At the PBE level, rutile HfO2 shows an elastic modulus C33 of 480.6 GPa, an elastic modulus C44 of 109.9 GPa and an isotropic Poisson ratio (VRH) of 0.289. Experimentally, HfO2 (phase not stated) has a Poisson's ratio of 0.25 (bulk value).

According to PBE, PdPtSi in No. 189 has an elastic modulus C33 of 215.5 GPa and an elastic modulus C44 of 89.39 GPa.

At the PBE level, SnZn2GeO6 in No. 146 shows an elastic modulus C33 of 262.6 GPa, an elastic modulus C44 of 73.95 GPa, an isotropic Poisson ratio (VRH) of 0.301, a polycrystalline longitudinal sound velocity of 6.705 km/s, a S-wave velocity of the polycrystalline material of 3.576 km/s and a θ_D from the mean sound velocity of 538.0 K.

At the RPBE level, Sn4NiCo in No. 123 shows an elastic modulus C33 of 167.5 GPa, an elastic modulus C44 of 37.58 GPa, an isotropic Poisson ratio (VRH) of 0.297, a polycrystalline longitudinal sound velocity of 4.376 km/s, a S-wave velocity of the polycrystalline material of 2.352 km/s and a θ_D from the mean sound velocity of 284.2 K.

According to PBE, Sc3In2N5 in I4/mmm has an elastic modulus C33 of 292.7 GPa, an elastic modulus C44 of 135.1 GPa, an isotropic Poisson ratio (VRH) of 0.230, a polycrystalline longitudinal sound velocity of 7.560 km/s, a S-wave velocity of the polycrystalline material of 4.476 km/s and a θ_D from the mean sound velocity of 642.6 K.

According to GFN1-xTB (tight binding), NbWMo2S8 in P-6m2 (remark: doubtful: it relaxed to a cell whose proportions differ from the given one's by over 8%) has an elastic modulus C33 of 90.33 GPa, an elastic modulus C44 of 3.81 GPa and an isotropic Poisson ratio (VRH) of 0.328.

According to PBEsol, Li2GeWO6 in No. 83 has an elastic modulus C33 of 473.7 GPa and an elastic modulus C44 of 93.70 GPa.

According to PBEsol, LiRuP in P-62m has an elastic modulus C33 of 145.0 GPa, an elastic modulus C44 of 87.86 GPa, an isotropic Poisson ratio (VRH) of 0.288, a polycrystalline longitudinal sound velocity of 6.446 km/s, a S-wave velocity of the polycrystalline material of 3.519 km/s and a θ_D from the mean sound velocity of 505.4 K.

According to PBEsol, ZrTiO4 in R-3m has an elastic modulus C33 of 328.7 GPa, an elastic modulus C44 of 178.1 GPa, an isotropic Poisson ratio (VRH) of 0.329, a polycrystalline longitudinal sound velocity of 8.358 km/s, a S-wave velocity of the polycrystalline material of 4.219 km/s and a θ_D from the mean sound velocity of 654.8 K.

At the PBEsol level, ordered MgS0.5Te0.5 in No. 156 shows an elastic modulus C33 of 64.71 GPa, an elastic modulus C44 of 11.99 GPa, an isotropic Poisson ratio (VRH) of 0.358, a polycrystalline longitudinal sound velocity of 4.443 km/s, a S-wave velocity of the polycrystalline material of 2.091 km/s and a θ_D from the mean sound velocity of 232.2 K.

At the r²SCAN level, Ga5BAs6 in No. 156 shows an elastic modulus C33 of 175.2 GPa, an elastic modulus C44 of 46.74 GPa, an isotropic Poisson ratio (VRH) of 0.235, a Vickers hardness (empirical model) of 7.623 GPa, a polycrystalline longitudinal sound velocity of 5.264 km/s and a S-wave velocity of the polycrystalline material of 3.098 km/s.

According to r²SCAN, wurtzite CdS has an elastic modulus C33 of 93.63 GPa, an elastic modulus C44 of 14.63 GPa, an isotropic Poisson ratio (VRH) of 0.374, a polycrystalline longitudinal sound velocity of 4.206 km/s, a S-wave velocity of the polycrystalline material of 1.889 km/s and a θ_D from the mean sound velocity of 215.5 K. In the lab, it shows a C33 of 93.8 GPa (hexagonal, single crystal, constant electric field), a C44 of 15.04 GPa (hexagonal, single crystal, constant electric field), a Poisson's ratio of 0.38 (hexagonal, polycrystal, 293 K), a longitudinal speed of sound of 4500 m/s (hexagonal, point group 6mm, single crystal, extensional mode), a transverse speed of sound of 1.84 km/s (wurtzite) and a Debye temperature of 219 K (wurtzite, 0 K).